ωB97M-V//ωB97X-D3(BJ) gives gaseous SnH2(NH2) (name: amidodihydridotin) a proportion of Sn 5p character in the vertically ionised molecular orbital of 51 %, a proportion of N 2p character in the vertically ionised molecular orbital of 18 %, a proportion of Sn 5s character in the vertically ionised molecular orbital of 15 %, a proportion of H 1s character in the vertically ionised molecular orbital of 12 % and an RMS radius of the orbital vacated by vertical ionization of 1.9 angstrom. ωB97M-V//ωB97X-D3(BJ) gives gaseous Sn(OEt) (name: ethoxotin) a proportion of Sn 5p character in the vertically ionised molecular orbital of 94 % and an RMS radius of the orbital vacated by vertical ionization of 1.9 angstrom.